Computed values

compound	space group	system	theory	quadrupole splitting (Au) [mm/s]	field gradient Vzz (Au) [×10²¹ V/m²]	field gradient's asymmetry (Au)
K2AuPO4	P2_1/m	197Au Mössbauer spectrum	r2SCAN	3.96	32.4	0.99
Ag9Au4Zn11	Cmmm	197Au Mössbauer spectrum	r2SCAN	0.57	5.15	0.48